Computed values

r2SCAN-D4//ωB97X-D3(BJ) run on gas-phase negative ion formation via e⁻ + SiFClBr2 → SiClBr2⁻ + F (remark: not checked against measurements) finished: thermochemical threshold Eth(0 K) = 3.45 eV
PBE0-D3(BJ)//ωB97X-D3(BJ) run on gas-phase ion-pair formation e⁻ + Sn(NEtMe)2 → Sn(NEtMe)⁻ + NEtMe⁺ (rearranged) + e⁻ (remark: not checked against measurements) finished: thermochemical threshold Eth(0 K) = 6.97 eV
CCSD(T)//ωB97X-D3(BJ) run on gas-phase dissociative electron attachment e⁻ + MoCl2(OEt) → MoCl(OEt) + Cl⁻ (remark: not checked against measurements) finished: thermochemical threshold Eth(0 K) = 0.68 eV
CCSD(T)//ωB97X-D3(BJ) run on electron-impact ion-pair formation from gas-phase Bi(NH2) giving Bi⁺ + NH2⁻ (remark: not checked against measurements; an atom's spin-orbit lowering may be too small) finished: thermochemical threshold Eth(0 K) = 8.51 eV
CCSD(T)//ωB97X-D3(BJ) run on gas-phase dissociative ionization e⁻ + ReO3Me → ReO3⁺ + CH3 + 2 e⁻ (remark: not checked against measurements) finished: thermochemical threshold Eth(0 K) = 13.83 eV
PBE0-D3(BJ)//ωB97X-D3(BJ) run on loss of Cl⁻ from HfCl4(PH3) on gas-phase electron attachment to leave neutral HfCl3(PH3) (remark: not checked against measurements) finished: thermochemical threshold Eth(0 K) = 1.49 eV
PBE0-D3(BJ)//ωB97X-D3(BJ) run on gas-phase dissociative electron attachment e⁻ + GeMe3(dmae) → GeMe2(dmae)⁻ + CH3, dmae: 2-dimethylaminoethoxo (remark: not checked against measurements) finished: thermochemical threshold Eth(0 K) = 1.81 eV
r2SCAN-D4//ωB97X-D3(BJ) run on the gas-phase dissociative electron attachment e⁻ + Si(OMe)(OEt) → Si(OEt)⁻ + OCH3 (remark: not checked against measurements) finished: thermochemical threshold Eth(0 K) = 3.89 eV
PBE0-D3(BJ)//ωB97X-D3(BJ) run on dipolar dissociation (DD) channel e⁻ + NiOBr → Br⁻ + [NiO]⁺ + e⁻ (gas phase) (remark: not checked against measurements) finished: thermochemical threshold Eth(0 K) = 8.94 eV
r2SCAN-D4//ωB97X-D3(BJ) run on gas-phase dissociative electron attachment e⁻ + Si(nBu)F3 → SiF3 + nBu⁻ (remark: not checked against measurements) finished: thermochemical threshold Eth(0 K) = 4.07 eV
PBE0-D3(BJ)//ωB97X-D3(BJ) run on dipolar dissociation (DD) channel e⁻ + IrH2Cl2 → H⁻ + [IrHCl2]⁺ + e⁻ (gas phase) (remark: not checked against measurements) finished: thermochemical threshold Eth(0 K) = 11.65 eV
ωB97M-V//ωB97X-D3(BJ) run on the gas-phase dissociative ionization e⁻ + AlCl2(hfac) → AlCl(hfac)⁺ + Cl + 2 e⁻, hfac: hexafluoroacetylacetonato (remark: not checked against measurements) finished: thermochemical threshold Eth(0 K) = 11.82 eV
B2GP-PLYP-D3(BJ)//ωB97X-D3(BJ) run on the gas-phase ion-pair formation e⁻ + TiCl4(PH3) → TiCl4⁻ + PH3⁺ + e⁻ (remark: not checked against measurements) finished: thermochemical threshold Eth(0 K) = 7.29 eV
PBE0-D3(BJ)//ωB97X-D3(BJ) run on gas-phase dissociative electron attachment e⁻ + RuMeF2 → RuMeF⁻ + F (remark: not checked against measurements; a structure keeps a stray imaginary mode) finished: thermochemical threshold Eth(0 K) = 3.00 eV
r2SCAN-D4//ωB97X-D3(BJ) run on gas-phase dissociative ionization e⁻ + Ru(EtCp)Me(CO)2 → RuMe(CO)2⁺ + EtCp + 2 e⁻ (remark: not checked against measurements) finished: thermochemical threshold Eth(0 K) = 11.25 eV
B2GP-PLYP-D3(BJ)//ωB97X-D3(BJ) run on dipolar dissociation (DD) channel e⁻ + BOCl → Cl⁻ + [BO]⁺ + e⁻ (gas phase) (remark: not checked against measurements) finished: thermochemical threshold Eth(0 K) = 14.64 eV
B2GP-PLYP-D3(BJ)//ωB97X-D3(BJ) run on the gas-phase ion-pair formation e⁻ + WH2Cl2 → WH2Cl⁺ + Cl⁻ + e⁻ (remark: not checked against measurements) finished: thermochemical threshold Eth(0 K) = 9.38 eV
r2SCAN-D4//ωB97X-D3(BJ) run on the gas-phase dissociative electron attachment e⁻ + MoMeF4 → MoMeF3 + F⁻ (remark: not checked against measurements) finished: thermochemical threshold Eth(0 K) = 1.09 eV
PBE0-D3(BJ)//ωB97X-D3(BJ) run on loss of Cl⁻ from CClI3 on gas-phase electron attachment to leave neutral CI3 (remark: not checked against measurements) finished: thermochemical threshold Eth(0 K) = -0.81 eV
B2GP-PLYP-D3(BJ)//ωB97X-D3(BJ) run on the gas-phase ion-pair formation e⁻ + InH(NMe2) → In(NMe2)⁺ + H⁻ + e⁻ (remark: not checked against measurements) finished: thermochemical threshold Eth(0 K) = 7.29 eV
B2GP-PLYP-D3(BJ)//ωB97X-D3(BJ) run on gas-phase dissociative ionization e⁻ + Cu(OH)(Me-amd) → Cu(Me-amd)⁺ + OH + 2 e⁻, Me-amd: N,N'-dimethylacetamidinato (remark: not checked against measurements) finished: thermochemical threshold Eth(0 K) = 9.54 eV
ωB97M-V//ωB97X-D3(BJ) run on Ir(CO)4⁺ formation from gas-phase IrH(CO)4 (e⁻ + IrH(CO)4 → Ir(CO)4⁺ + H + 2e⁻) (remark: not checked against measurements) finished: thermochemical threshold Eth(0 K) = 9.89 eV
PBE0-D3(BJ)//ωB97X-D3(BJ) run on the gas-phase ion-pair formation e⁻ + CuCl(NMe3) → CuCl⁻ + NMe3⁺ + e⁻ (remark: not checked against measurements) finished: thermochemical threshold Eth(0 K) = 8.02 eV
ωB97M-V//ωB97X-D3(BJ) run on the gas-phase dissociative electron attachment e⁻ + AuMe(CNMe) → Au(CNMe)⁻ (as loosely held pieces) + CH3, CNMe: methyl isocyanide (remark: not checked against measurements) finished: thermochemical threshold Eth(0 K) = 1.91 eV